Relaxed structures from a DFT study of interstitial Cl near the interface of amorphous SiO2 on amorphous InGaZnO4

They can include metastable forms and reference structures, such as a clean host or a free molecule. Learned potentials proposed many of the starting structures, and made any amorphous part.

A periodic cell (ClGa20In20O150Si35Zn20, charge +1), relaxed in r2SCAN:
246
Lattice="11 0 0 0 11 0 0 0 26.3236" pbc="T T T"
O 6.98 4.517 0.028
O 7.598 10.023 0.017
O 4.778 10.326 0.008
O 6.678 1.95 0.41
O 4.654 3.878 0.51
O 1.555 7.506 0.529
Zn 0.432 5.81 0.587
Ga 6.289 0.186 0.701
O 2.278 2.543 0.751
Zn 8.485 2.832 0.791
O 2.153 10.457 0.838
In 5.451 5.842 0.946
O 9.518 6.074 0.897
Cl 10.272 1.05 1.102
O 6.687 7.508 1.088
O 9.903 9.112 1.135
In 8.657 7.566 1.938
Zn 2.995 3.955 2.02
Ga 1.058 8.728 1.951
In 1.996 1.05 2.235
O 1.055 4.782 2.209
O 8.951 3.51 2.465
O 6.136 10.78 2.462
O 4.35 5.42 2.693
Zn 4.712 9.387 2.745
O 2.797 8.476 2.857
Ga 10.707 3.694 2.954
O 10.98 7.512 3.057
O 0.3 1.968 3.152
O 6.013 2.855 3.178
O 0.808 10.249 3.156
O 3.59 10.957 3.332
O 3.067 2.581 3.477
Zn 7.862 2.506 3.671
O 8.201 8.553 3.695
Ga 5.601 4.534 3.813
Zn 3.737 7.006 3.787
Zn 7.456 10.297 3.89
In 5.102 1.207 4.047
O 7.057 5.655 3.953
Zn 0.836 5.973 3.972
Ga 2.32 9.884 4.181
O 8.6 0.824 4.294
O 5.199 8.227 4.282
O 10.47 4.565 4.603
In 10.694 0.642 4.7
In 10.009 8.225 4.8
O 2.48 6.158 4.948
Zn 6.882 7.417 4.943
Ga 2.641 2.249 5.251
O 6.195 10.87 5.284
O 1.801 0.603 5.38
In 8.46 4.96 5.41
O 4.809 4.587 5.47
O 7.346 3.159 5.602
O 2.721 9.041 5.724
O 10.651 9.866 5.792
O 4.338 1.91 5.934
O 8.664 6.982 5.867
Zn 5.069 9.318 6.012
O 0.253 7.031 6.087
O 10.173 1.89 6.339
O 1.931 3.597 6.323
Ga 3.215 5.021 6.316
In 7.998 1.257 6.435
Zn 10.935 3.685 6.45
Ga 1.946 7.564 6.54
Ga 5.671 3.522 6.775
O 6.264 7.942 6.963
O 9.483 4.798 7.317
In 2.039 10.51 7.271
O 3.081 6.432 7.459
Ga 10.052 6.648 7.502
O 8.224 10.493 7.48
O 6.187 1.834 7.637
O 4.281 10.156 7.603
Ga 4.557 0.97 7.717
O 6.645 4.925 7.661
Zn 10.094 9.827 7.675
O 4.06 3.933 7.929
Ga 7.56 8.832 7.923
O 2.781 1.305 8.163
O 1.595 8.637 8.173
O 9.264 8.129 8.301
Zn 10.405 1.671 8.403
Zn 5.687 6.614 8.391
O 0.368 0.016 8.481
O 8.537 2.235 8.474
Ga 2.438 3.069 8.466
Ga 7.992 4.043 8.633
O 0.588 3.284 8.741
O 0.412 6.163 8.759
Ga 6.85 1.476 9.446
In 2.31 6.987 9.418
O 4.375 7.642 9.505
O 6.872 9.092 9.624
O 5.053 0.728 9.703
Ga 10.796 4.707 9.668
In 4.792 9.617 9.791
O 6.658 3.308 9.941
Zn 4.875 4.125 9.885
O 8.965 4.939 9.941
Zn 0.946 9.675 10.009
O 3.153 3.048 10.256
O 6.271 6.081 10.436
O 3.48 5.572 10.59
O 2.857 10.137 10.743
O 10.318 10.355 10.842
O 7.687 0.696 10.879
In 8.381 9.621 10.949
In 3.146 1.143 10.999
O 1.388 8.023 11.09
Ga 7.926 5.854 11.236
O 0.545 4.994 11.33
Ga 4.778 6.737 11.336
O 9.765 2.542 11.408
Zn 2.369 4.277 11.539
O 8.95 7.321 11.67
Ga 10.568 0.919 11.823
In 7.738 2.659 11.85
O 1.267 1.627 11.958
O 4.769 8.516 12.033
O 5.692 2.514 12.346
In 0.141 6.923 12.356
Zn 10.569 3.854 12.61
O 7.6 4.653 12.598
In 2.692 8.945 12.732
O 7.579 9.476 12.866
O 3.587 1.117 13.072
O 4.559 5.73 13.083
O 9.911 0.072 13.394
O 2.178 6.876 13.388
Si 5.097 1.542 13.538
O 2.443 4.174 13.466
Ga 5.75 9.201 13.536
O 5.915 0.137 13.644
O 10.213 5.516 13.636
Zn 8.507 7.889 13.579
O 10.404 8.408 13.686
O 1.358 10.192 13.736
Zn 7.895 0.202 13.766
In 5.944 4.228 13.906
Si 3.102 5.631 13.899
In 1.88 2.036 13.998
O 8.196 2.105 14.009
O 10.835 2.7 14.138
Si 10.826 9.908 14.128
O 6.611 7.746 14.404
O 4.053 9.207 14.49
O 5.091 2.537 14.785
Si 9.444 2.561 14.971
Si 9.735 5.461 15.181
O 8.633 6.661 15.405
O 9.055 4.039 15.523
O 3.4 5.65 15.488
O 6.342 5.294 15.553
Si 6.976 6.731 15.63
O 10.358 10.046 15.689
O 2.042 2.004 15.981
O 0.017 5.673 16.123
Si 4.018 9.679 16.06
O 9.694 1.561 16.213
O 5.347 10.58 16.243
O 7.868 10.766 16.405
O 2.703 10.501 16.48
Si 9.473 0.015 16.627
Si 3.563 5.104 17.009
Si 2.426 0.978 17.133
O 4.368 3.728 17.054
O 6.625 7.404 17.054
O 4.188 8.446 17.074
Si 6.485 0.173 17.199
O 6.287 1.77 17.358
O 2.064 4.914 17.621
Si 0.555 5.492 17.622
Si 4.933 2.5 17.906
Si 5.222 7.492 17.866
O 3.759 1.389 17.979
O 4.415 6.104 17.965
O 1.239 0.881 18.233
O 9.864 10.757 18.163
O 0.558 6.984 18.26
O 10.553 4.548 18.49
O 6.447 10.513 18.679
Si 10.87 0.684 19.038
O 10.05 2.061 19.275
O 5.677 8.076 19.319
O 5.326 3.041 19.392
O 2.58 8.161 19.556
Si 1.177 7.361 19.686
Si 10.294 3.572 19.75
Si 5.837 9.61 19.863
O 4.323 9.998 20.32
O 3.039 3.792 20.451
O 1.462 5.996 20.494
O 0.166 8.329 20.502
O 0.173 10.987 20.457
Si 4.634 3.772 20.633
O 0.569 3.538 20.724
O 9.063 4.085 20.705
O 5.051 5.333 20.78
Si 3.297 8.866 20.833
Si 1.76 4.53 21.078
O 6.71 9.793 21.206
Si 0.566 9.685 21.308
O 3.981 7.681 21.723
O 2.142 9.617 21.683
O 4.987 2.987 22.003
Si 4.91 6.389 21.986
O 6.423 6.87 22.23
Si 8.811 3.891 22.287
O 7.564 2.915 22.54
O 8.817 7.911 22.615
O 1.903 4.735 22.674
O 10.771 9.717 22.703
Si 6.694 10.312 22.753
O 6.045 0.786 22.929
Si 6.104 2.387 22.984
O 8.461 5.326 23.048
O 10.14 3.387 23.055
Si 7.745 6.813 23.089
O 8.278 10.472 23.132
O 4.348 5.584 23.306
Si 9.356 9.288 23.284
O 5.978 9.272 23.738
Si 2.904 5.077 23.878
O 5.772 2.919 24.49
Si 10.564 3.441 24.622
O 2.351 6.356 24.731
O 7.443 6.92 24.695
O 2.974 3.711 24.765
O 0.744 2.382 24.91
O 9.546 8.979 24.87
O 2.99 0.941 25.127
O 10.897 4.962 25.147
O 2.83 9.1 25.083
O 9.135 3.198 25.391
Si 2.279 2.399 25.452
In 8.715 5.395 25.47
In 6.106 8.462 25.578
Si 2.75 7.585 25.707
O 9.905 0.331 25.932
Si 3.165 10.494 25.891
Si 5.926 3.271 26.047
O 4.3 7.293 26.199
Si 9.236 9.834 26.189

A periodic cell (ClGa20In20O150Si35Zn20, net moment 1 μB), relaxed in r2SCAN:
246
Lattice="11 0 0 0 11 0 0 0 26.3236" pbc="T T T"
Cl 0.45 0.17 0.037
Si 9.305 9.93 0.222
O 6.743 1.912 0.447
O 7.697 9.33 0.35
O 1.498 7.585 0.537
O 4.643 3.646 0.556
Zn 0.381 5.871 0.642
Ga 6.747 0.068 0.723
Zn 8.802 2.257 0.664
O 2.06 2.8 0.744
O 8.719 0.371 0.75
In 5.225 5.677 0.796
O 9.461 6.124 0.971
O 6.376 7.301 1.197
O 10.033 8.982 1.332
O 3.339 10.934 1.342
In 8.335 7.603 1.798
In 1.708 1.098 1.988
Ga 0.842 8.641 2.042
Zn 2.919 3.901 2.115
O 8.997 3.34 2.226
O 0.992 4.82 2.282
O 6.096 10.763 2.431
O 4.2 5.361 2.665
Zn 4.596 9.436 2.677
O 2.712 8.528 2.828
Ga 10.632 3.691 2.916
O 5.987 2.953 3.146
O 0.864 10.333 3.085
O 0.031 7.473 3.248
O 0.367 2.059 3.293
O 3.094 2.304 3.39
Zn 7.828 2.608 3.536
Zn 3.589 6.99 3.691
O 8.11 8.542 3.657
Zn 7.513 10.329 3.718
In 5.046 1.265 3.828
Ga 5.547 4.618 3.772
O 7.038 5.661 3.934
Zn 0.771 5.886 4.043
O 8.58 0.893 4.144
O 5.109 8.096 4.249
Ga 2.3 9.899 4.19
O 4.013 10.548 4.247
O 10.32 4.538 4.589
In 10.67 0.64 4.658
In 9.876 8.162 4.809
Zn 6.786 7.421 4.919
O 2.417 6.146 4.981
O 6.542 0.248 5.152
Ga 2.613 2.146 5.195
O 1.721 0.544 5.412
O 4.767 4.618 5.445
In 8.367 4.989 5.45
O 7.312 3.177 5.575
O 2.491 8.943 5.749
O 10.437 9.877 5.73
O 4.346 1.928 5.879
O 8.513 7.007 5.921
Zn 4.675 9.143 5.865
O 1.883 3.536 6.219
O 0.104 6.984 6.152
O 10.122 1.872 6.32
Ga 3.159 4.973 6.298
In 8 1.323 6.431
Zn 10.877 3.679 6.386
Ga 1.802 7.469 6.575
Ga 5.623 3.486 6.696
O 6.127 7.971 6.955
O 9.424 4.796 7.343
In 1.973 10.463 7.28
O 2.918 6.333 7.5
O 4.246 10.143 7.494
O 8.11 10.55 7.54
Ga 4.512 0.962 7.622
O 6.142 1.831 7.623
Ga 9.94 6.654 7.581
Zn 9.975 9.861 7.636
O 6.578 4.902 7.652
O 3.999 3.896 7.893
Ga 7.44 8.866 7.88
O 2.74 1.27 8.122
O 1.542 8.613 8.236
O 9.152 8.168 8.315
Zn 10.371 1.674 8.387
Ga 2.398 3.029 8.442
Zn 5.671 6.606 8.375
O 8.505 2.244 8.472
O 0.289 10.997 8.458
Ga 7.933 4.037 8.628
O 0.557 3.288 8.703
O 0.3 6.201 8.845
Ga 6.792 1.449 9.407
In 2.258 6.946 9.449
O 4.325 7.607 9.489
O 6.795 9.074 9.615
O 4.995 0.693 9.656
Ga 10.752 4.678 9.672
In 4.724 9.592 9.721
Zn 4.823 4.096 9.831
O 6.602 3.284 9.93
O 8.92 4.887 9.962
Zn 0.888 9.624 9.989
O 3.108 3.012 10.235
O 6.267 6.093 10.43
O 3.47 5.533 10.593
O 2.818 10.11 10.722
O 7.644 0.686 10.841
In 8.334 9.622 10.892
O 10.288 10.323 10.857
In 3.134 1.11 10.986
O 1.366 8.001 11.121
Ga 7.906 5.837 11.243
O 0.527 4.954 11.33
Ga 4.762 6.717 11.324
O 9.752 2.501 11.412
Zn 2.351 4.238 11.538
O 8.951 7.287 11.678
Ga 10.56 0.883 11.836
In 7.717 2.638 11.815
O 1.258 1.593 11.966
O 4.738 8.489 12.03
O 5.682 2.494 12.344
In 0.12 6.897 12.367
Zn 10.548 3.827 12.608
O 7.591 4.623 12.595
In 2.677 8.923 12.73
O 7.566 9.472 12.828
O 3.582 1.092 13.063
O 4.555 5.71 13.081
O 9.907 0.05 13.419
O 2.17 6.851 13.393
Si 5.089 1.521 13.534
O 2.447 4.15 13.467
Ga 5.74 9.189 13.507
O 5.917 0.123 13.643
Zn 8.498 7.897 13.557
O 10.23 5.488 13.655
O 10.395 8.389 13.716
Zn 7.894 0.188 13.769
O 1.354 10.168 13.754
In 5.937 4.204 13.898
Si 3.1 5.612 13.897
In 1.879 2.016 14.002
O 8.197 2.096 14.01
O 10.836 2.685 14.137
Si 10.823 9.888 14.154
O 6.611 7.74 14.382
O 4.057 9.219 14.484
O 5.077 2.516 14.781
Si 9.445 2.555 14.971
Si 9.738 5.457 15.196
O 8.627 6.65 15.392
O 9.063 4.031 15.533
O 6.336 5.286 15.535
O 3.395 5.645 15.486
Si 6.973 6.722 15.608
O 10.373 10.045 15.722
O 2.047 2.007 15.988
Si 4.034 9.693 16.053
O 9.716 1.571 16.22
O 10.999 5.699 16.159
O 5.361 10.596 16.244
O 7.885 10.796 16.392
O 2.725 10.517 16.484
Si 9.489 0.031 16.646
Si 3.561 5.115 17.013
O 6.628 7.4 17.03
Si 2.44 0.989 17.146
O 4.363 3.737 17.052
O 4.199 8.45 17.054
Si 6.501 0.199 17.192
O 6.289 1.793 17.367
O 2.064 4.941 17.631
Si 0.559 5.535 17.655
Si 4.939 2.528 17.926
Si 5.232 7.502 17.852
O 3.767 1.412 17.997
O 4.422 6.116 17.962
O 1.255 0.875 18.244
O 9.864 10.802 18.191
O 0.587 7.035 18.278
O 10.564 4.601 18.538
O 6.504 10.528 18.661
Si 10.893 0.71 19.07
O 10.115 2.107 19.313
O 5.705 8.098 19.289
O 5.337 3.103 19.395
O 2.618 8.228 19.55
Si 1.219 7.423 19.701
Si 10.33 3.62 19.804
Si 5.894 9.625 19.846
O 4.386 10.057 20.284
O 0.197 0.011 20.488
O 3.097 3.87 20.513
O 1.528 6.059 20.492
O 0.214 8.372 20.542
Si 4.695 3.834 20.671
O 9.08 4.107 20.741
O 0.621 3.619 20.759
O 5.142 5.387 20.828
Si 3.359 8.932 20.816
Si 1.812 4.612 21.123
O 6.792 9.761 21.169
Si 0.614 9.724 21.36
O 4.106 7.771 21.68
O 2.207 9.668 21.681
O 5.064 3.019 22.01
Si 5.028 6.485 22.008
Si 8.838 3.945 22.335
O 6.555 6.912 22.271
O 7.617 2.938 22.621
O 1.95 4.865 22.711
Si 6.793 10.297 22.718
O 6.087 0.757 22.824
O 10.867 9.764 22.774
O 8.942 7.987 22.916
Si 6.148 2.354 22.994
O 10.202 3.474 23.051
O 8.514 5.372 23.096
O 8.368 10.57 23.06
Si 7.828 6.868 23.228
O 4.388 5.764 23.337
Si 9.451 9.444 23.447
O 6.184 9.206 23.709
Si 2.904 5.372 23.903
O 5.751 2.777 24.504
Si 10.71 3.532 24.592
O 2.3 6.753 24.557
O 0.997 2.568 24.687
O 7.474 6.875 24.817
O 3.022 4.103 24.926
O 9.661 9.453 25.042
O 10.93 5.05 25.185
O 3.254 1.226 25.319
O 9.347 3.143 25.425
Si 2.418 2.662 25.486
O 2.915 9.419 25.45
In 8.69 5.251 25.615
In 6.09 8.384 25.593
Si 2.702 7.812 25.744
O 5.255 10.427 26.031
Si 5.955 3.138 26.067
O 4.212 7.3 26.15
Si 3.64 10.789 26.073
O 6.851 4.51 26.212

A periodic cell (ClGa20In20O150Si35Zn20, charge -3), relaxed in r2SCAN:
246
Lattice="11 0 0 0 11 0 0 0 26.3236" pbc="T T T"
O 7.897 8.796 0.087
Si 9.181 9.82 0.134
O 6.791 4.688 0.188
O 8.251 0.189 0.323
O 1.453 7.613 0.421
Cl 10.928 0.793 0.536
O 6.545 2.083 0.501
O 4.511 3.915 0.523
Zn 8.941 2.031 0.579
Ga 6.413 0.295 0.7
O 2.207 2.63 0.709
Zn 0.315 5.92 0.7
O 2.652 10.579 0.9
In 5.154 5.905 0.991
O 9.396 6.17 1.052
O 10.039 9.116 1.321
O 6.05 7.711 1.478
In 8.244 7.641 1.864
Zn 2.94 3.918 2.04
Ga 0.861 8.668 2.003
O 9.11 3.173 2.132
In 1.987 1.028 2.198
O 1.014 4.772 2.193
O 6.166 10.731 2.404
Zn 4.835 9.192 2.625
O 4.213 5.362 2.782
O 2.699 8.361 2.808
Ga 10.715 3.577 2.889
O 0.862 10.265 3.134
O 6.028 2.846 3.196
O 0.024 7.426 3.155
O 3.217 2.467 3.417
Zn 7.887 2.494 3.436
O 3.701 10.782 3.404
O 0.601 2.085 3.474
O 8.112 8.523 3.728
Ga 5.564 4.511 3.804
Zn 3.653 6.987 3.832
Zn 7.493 10.326 3.827
O 7.023 5.636 3.92
In 5.098 1.166 4.012
Zn 0.813 5.865 3.975
Ga 2.374 9.754 4.11
O 8.638 0.854 4.184
O 5.126 8.184 4.349
O 10.365 4.499 4.524
In 10.714 0.583 4.66
In 9.937 8.122 4.782
O 2.419 6.093 5.008
Zn 6.819 7.372 4.952
Ga 2.571 2.183 5.147
O 6.277 10.893 5.292
O 1.795 0.533 5.42
In 8.413 4.918 5.389
O 4.8 4.573 5.485
O 7.316 3.126 5.612
O 2.636 8.964 5.723
O 10.502 9.817 5.745
O 4.284 1.871 5.922
O 8.602 6.928 5.927
Zn 5.082 9.333 5.964
O 0.19 6.985 6.142
In 7.947 1.187 6.337
O 10.12 1.821 6.331
O 1.893 3.513 6.303
Zn 10.885 3.614 6.327
Ga 3.189 4.938 6.332
Ga 1.906 7.481 6.536
Ga 5.684 3.477 6.74
O 6.227 7.925 6.967
In 2.042 10.462 7.246
O 9.469 4.732 7.331
O 3.043 6.355 7.487
Ga 9.993 6.608 7.532
O 6.178 1.806 7.643
Zn 10.052 9.812 7.629
O 4.291 10.142 7.566
O 8.175 10.519 7.581
Ga 4.543 0.968 7.659
O 6.612 4.887 7.693
O 4.034 3.868 7.921
Ga 7.534 8.813 7.896
O 1.618 8.596 8.207
O 2.796 1.225 8.278
Zn 10.391 1.629 8.34
Zn 5.66 6.579 8.352
O 9.23 8.118 8.352
O 0.355 10.968 8.448
O 8.528 2.185 8.527
Ga 2.416 3.005 8.456
Ga 8.003 4 8.599
O 0.584 3.212 8.785
O 0.354 6.149 8.821
Ga 6.897 1.41 9.443
In 2.297 6.925 9.423
O 4.368 7.604 9.514
O 6.843 9.044 9.611
O 5.107 0.683 9.732
Ga 10.793 4.641 9.672
In 4.779 9.592 9.714
Zn 4.871 4.096 9.824
O 6.651 3.266 9.942
Zn 0.978 9.626 9.944
O 8.955 4.858 9.977
O 3.166 3.032 10.266
O 6.294 6.079 10.447
O 3.501 5.547 10.623
In 8.445 9.52 10.811
O 2.876 10.101 10.756
O 10.368 10.296 10.838
In 3.196 1.109 10.944
O 7.74 0.681 10.979
O 1.412 7.996 11.111
Ga 7.944 5.861 11.214
O 0.57 4.962 11.338
Ga 4.793 6.731 11.315
O 9.812 2.533 11.413
Zn 2.395 4.245 11.548
O 9.01 7.298 11.649
Ga 10.604 0.891 11.752
In 7.774 2.762 11.762
O 1.304 1.583 11.953
O 4.768 8.472 12.078
In 0.156 6.895 12.335
O 5.753 2.54 12.387
Zn 10.628 3.822 12.615
O 7.624 4.7 12.625
In 2.703 8.933 12.706
O 7.562 9.424 12.727
O 3.637 1.124 13.059
O 4.579 5.72 13.123
Zn 7.914 0.273 13.282
O 9.951 0.071 13.356
O 2.184 6.865 13.431
Si 5.141 1.544 13.547
O 2.462 4.164 13.495
Zn 8.524 7.92 13.529
Ga 5.785 9.207 13.506
O 5.962 0.135 13.63
O 10.23 5.493 13.634
O 10.414 8.396 13.684
O 1.386 10.168 13.785
O 8.229 2.101 13.946
In 5.969 4.227 13.905
Si 3.12 5.624 13.914
In 1.912 1.999 13.965
Si 10.834 9.902 14.108
O 10.878 2.687 14.164
O 6.705 7.815 14.467
O 4.103 9.235 14.516
O 5.126 2.523 14.813
Si 9.452 2.529 14.931
Si 9.758 5.423 15.171
O 9.068 4.005 15.513
O 6.354 5.331 15.549
O 3.415 5.667 15.516
O 8.687 6.628 15.461
Si 7.038 6.744 15.651
O 10.344 10.032 15.669
O 2.132 2.022 15.956
O 0.068 5.612 16.095
Si 4.079 9.724 16.066
O 9.687 1.547 16.195
O 5.365 10.679 16.263
O 2.754 10.519 16.528
O 7.887 10.741 16.535
Si 9.484 0.004 16.618
Si 3.607 5.151 17.034
Si 2.495 1.02 17.128
O 4.428 3.785 17.105
O 6.698 7.389 17.1
O 4.287 8.505 17.096
Si 6.508 0.228 17.235
O 6.345 1.832 17.401
Si 0.587 5.494 17.6
O 2.11 4.955 17.659
Si 4.987 2.551 17.949
Si 5.294 7.534 17.894
O 3.811 1.442 18
O 4.448 6.165 17.993
O 9.965 10.757 18.138
O 1.3 0.966 18.222
O 0.545 7.005 18.202
O 10.589 4.553 18.471
O 6.411 10.595 18.724
Si 10.932 0.717 19.007
O 10.084 2.073 19.252
O 5.741 8.136 19.346
O 5.368 3.075 19.445
O 2.558 8.18 19.512
Si 1.142 7.399 19.636
Si 10.333 3.581 19.738
Si 5.836 9.676 19.906
O 4.295 10.016 20.304
O 0.255 0.029 20.424
O 3.116 3.963 20.428
O 0.127 8.38 20.427
O 1.389 6.039 20.458
O 0.642 3.543 20.672
Si 4.7 3.841 20.686
O 9.092 4.094 20.654
O 5.23 5.367 20.838
Si 3.285 8.863 20.799
Si 1.781 4.596 21.053
O 6.694 9.924 21.24
Si 0.552 9.704 21.279
O 4.007 7.685 21.642
O 2.123 9.573 21.666
Si 5 6.463 22.009
O 4.964 3.028 22.055
Si 8.796 4.014 22.25
O 6.47 7.043 22.28
O 7.541 3.04 22.515
O 1.913 4.806 22.634
O 10.749 9.777 22.641
Si 6.725 10.408 22.813
O 8.483 5.478 22.875
O 6.065 0.885 23.013
O 10.133 3.533 23.01
Si 6.113 2.496 23.066
O 8.835 8.052 23.08
O 8.307 10.628 23.142
Si 7.741 6.88 23.243
O 4.348 5.684 23.289
Si 9.421 9.516 23.485
O 6.075 9.306 23.752
Si 2.874 5.239 23.852
O 5.821 3.091 24.541
O 2.235 6.585 24.517
Si 10.549 3.557 24.589
O 0.815 2.571 24.725
O 2.964 3.916 24.782
O 7.276 6.715 24.782
O 2.86 9.277 25.032
O 9.895 9.659 25.009
O 3.07 1.111 25.063
O 10.785 5.056 25.214
O 9.138 3.169 25.347
Si 2.294 2.543 25.424
Si 2.636 7.744 25.603
In 5.998 8.435 25.613
In 8.605 5.266 25.743
Si 3.372 10.657 25.816
O 4.164 7.297 26.027
O 5.03 10.454 26.051
Si 5.869 3.373 26.155

A periodic cell (ClGa20In20O150Si35Zn20, charge -1), relaxed in r2SCAN:
246
Lattice="11 0 0 0 11 0 0 0 26.3236" pbc="T T T"
Si 8.713 10.213 0.107
O 4.336 4.244 0.29
O 8.098 0.716 0.429
O 5.501 1.873 0.396
O 6.78 4.373 0.39
O 1.507 7.416 0.532
Ga 6.205 0.219 0.582
O 2.381 2.45 0.683
Zn 9.102 2.28 0.763
Zn 0.224 5.89 0.812
Cl 10.869 0.874 0.916
O 2.161 10.191 0.881
In 5.327 5.924 0.996
O 9.3 6.224 1.085
O 9.31 9.393 1.342
O 6.191 7.733 1.409
Zn 3.06 3.91 1.917
In 8.233 7.742 1.89
Ga 1.376 8.688 1.988
In 2.08 0.969 2.188
O 1.125 4.732 2.216
O 9.247 3.332 2.344
O 6.182 10.722 2.384
Zn 4.952 9.163 2.589
O 4.4 5.365 2.786
O 3.028 8.38 2.875
Ga 10.906 3.564 3.04
O 0.233 7.5 3.024
O 6.183 2.839 3.166
O 0.962 10.176 3.225
O 3.683 10.888 3.256
O 3.348 2.535 3.37
Zn 8.013 2.486 3.531
O 0.816 2.091 3.655
Zn 7.585 10.344 3.731
Ga 5.702 4.486 3.805
O 8.211 8.526 3.815
In 5.172 1.179 3.915
Zn 0.972 5.925 3.94
Zn 3.896 6.951 3.912
O 7.141 5.632 3.981
O 8.759 0.826 4.204
Ga 2.515 9.839 4.205
O 5.312 8.211 4.369
O 10.552 4.547 4.615
In 10.821 0.545 4.696
In 10.115 8.144 4.682
O 2.57 6.087 4.996
Zn 6.981 7.379 5.015
Ga 2.622 2.185 5.061
O 6.365 10.928 5.235
O 1.945 0.474 5.432
In 8.559 4.914 5.385
O 4.914 4.556 5.48
O 7.449 3.128 5.608
O 2.824 8.948 5.743
O 10.607 9.79 5.763
O 4.349 1.849 5.853
O 8.795 6.923 5.889
Zn 5.24 9.355 5.977
O 0.341 7.014 6.076
In 8.029 1.167 6.33
O 10.221 1.804 6.342
O 2.006 3.49 6.304
Ga 3.301 4.912 6.329
Zn 10.997 3.6 6.407
Ga 2.049 7.471 6.524
Ga 5.796 3.491 6.74
O 6.362 7.917 6.999
O 9.56 4.74 7.334
In 2.148 10.439 7.278
O 3.152 6.331 7.49
Ga 10.109 6.628 7.453
Ga 4.602 0.986 7.584
O 6.246 1.808 7.608
Zn 10.146 9.793 7.632
O 4.413 10.15 7.564
O 8.265 10.509 7.572
O 6.704 4.901 7.684
O 4.131 3.841 7.91
Ga 7.646 8.812 7.948
O 1.699 8.586 8.182
O 2.869 1.221 8.25
O 9.342 8.102 8.325
Zn 10.443 1.608 8.358
Ga 2.482 2.998 8.413
Zn 5.748 6.593 8.39
O 8.589 2.196 8.496
O 0.438 10.96 8.456
Ga 8.076 4.009 8.604
O 0.642 3.227 8.734
O 0.46 6.141 8.749
Ga 6.93 1.432 9.415
In 2.364 6.943 9.413
O 4.429 7.636 9.511
Ga 10.851 4.67 9.63
O 6.929 9.046 9.643
O 5.144 0.701 9.721
In 4.855 9.617 9.737
Zn 4.919 4.079 9.835
O 6.708 3.276 9.926
O 9.019 4.897 9.953
Zn 1.003 9.641 9.963
O 3.189 3.043 10.236
O 6.328 6.08 10.435
O 3.547 5.554 10.593
O 2.912 10.116 10.74
O 10.384 10.331 10.827
O 7.758 0.687 10.913
In 3.217 1.126 10.932
In 8.453 9.597 10.914
O 1.432 8.009 11.081
Ga 7.982 5.85 11.212
O 0.597 4.98 11.307
Ga 4.83 6.737 11.322
O 9.822 2.541 11.404
Zn 2.423 4.26 11.526
O 9.01 7.309 11.664
Ga 10.621 0.911 11.777
In 7.785 2.702 11.791
O 1.323 1.6 11.936
O 4.798 8.493 12.056
In 0.178 6.913 12.329
O 5.749 2.542 12.351
Zn 10.639 3.844 12.595
O 7.648 4.673 12.599
In 2.72 8.954 12.708
O 7.604 9.448 12.82
O 3.635 1.13 13.037
O 4.597 5.731 13.096
O 9.953 0.073 13.354
O 2.209 6.878 13.377
Zn 7.933 0.238 13.55
Si 5.138 1.553 13.52
O 2.479 4.176 13.464
Ga 5.776 9.213 13.525
O 5.957 0.143 13.6
O 10.268 5.506 13.627
Zn 8.537 7.891 13.566
O 10.437 8.404 13.672
O 1.386 10.186 13.769
In 5.987 4.231 13.894
Si 3.133 5.638 13.892
In 1.921 2.011 13.971
O 8.234 2.108 13.968
O 10.879 2.692 14.135
Si 10.84 9.908 14.117
O 6.642 7.794 14.444
O 4.068 9.248 14.489
O 5.123 2.537 14.778
Si 9.473 2.55 14.942
Si 9.761 5.453 15.159
O 8.657 6.652 15.379
O 9.08 4.03 15.494
O 6.355 5.315 15.544
O 3.4 5.694 15.49
Si 7.004 6.745 15.637
O 10.307 10.042 15.663
O 2.066 2.002 15.965
O 0.023 5.679 16.126
Si 4.041 9.735 16.051
O 9.697 1.559 16.195
O 5.33 10.698 16.191
O 2.717 10.518 16.531
O 7.85 10.792 16.5
Si 9.459 0.02 16.629
Si 3.564 5.174 17.017
O 4.344 3.783 17.055
O 6.683 7.394 17.083
O 4.274 8.511 17.067
Si 6.447 0.252 17.198
Si 2.436 1.011 17.151
O 6.282 1.853 17.366
O 2.071 5.025 17.65
Si 0.529 5.509 17.637
Si 4.928 2.574 17.923
Si 5.272 7.537 17.877
O 3.759 1.455 18.003
O 4.439 6.162 17.966
O 9.912 10.751 18.148
O 1.244 0.943 18.251
O 0.413 6.984 18.308
O 10.578 4.485 18.463
O 6.278 10.594 18.664
Si 10.877 0.691 19.053
O 10.013 2.042 19.307
O 5.69 8.137 19.333
O 5.335 3.141 19.395
O 2.439 8.102 19.613
Si 10.325 3.552 19.762
Si 1.004 7.358 19.751
Si 5.716 9.687 19.865
O 4.17 9.962 20.299
O 3.115 4.082 20.399
O 0.187 10.981 20.463
Si 4.697 3.913 20.646
O 1.217 5.989 20.571
O 0.008 8.345 20.558
O 0.666 3.443 20.65
O 9.149 4.165 20.713
O 5.268 5.422 20.843
Si 3.188 8.816 20.869
Si 1.738 4.551 21.072
O 6.586 10 21.173
Si 0.454 9.684 21.378
O 3.948 7.651 21.713
O 2.03 9.527 21.753
O 4.959 3.094 22.01
Si 4.955 6.437 22.065
Si 8.797 4.042 22.294
O 7.55 3.041 22.471
O 6.393 7.033 22.473
O 1.879 4.666 22.661
O 10.633 9.806 22.744
Si 6.547 10.459 22.746
O 5.97 0.959 23.002
Si 6.1 2.56 23.026
O 8.426 5.464 23.02
O 10.126 3.567 23.079
O 8.126 10.608 23.108
O 4.305 5.569 23.298
O 8.751 8.066 23.286
Si 7.69 6.863 23.395
O 5.728 9.4 23.603
Si 9.274 9.589 23.563
Si 2.906 4.934 23.866
O 5.886 3.217 24.494
O 3.021 3.471 24.583
Si 10.482 3.571 24.667
O 2.248 6.147 24.74
O 0.681 2.528 24.899
O 7.213 6.738 24.961
O 2.641 8.952 24.977
O 2.685 0.743 25.069
O 9.613 9.905 25.11
O 10.688 5.046 25.346
Si 2.212 2.289 25.399
O 9.055 3.165 25.384
In 5.721 8.473 25.412
Si 2.605 7.447 25.635
In 8.489 5.193 25.849
Si 3.02 10.326 25.831
Si 5.612 3.333 26.104
O 4.168 7.222 26.073
O 7.184 9.685 26.115
O 4.61 10.209 26.236
